{"formula": "LaNiGa", "sg": "P63/mmc", "case": "(11-20) surface, 8.5 Å film", "xc": "HSE06 hybrid DFT", "theoretical VBM–CBM gap [eV]": 0.0}
{"formula": "TiHfTaSe6", "sg": "Cm", "xc": "DFT-LDA", "theoretical VBM–CBM gap [eV]": 0.0}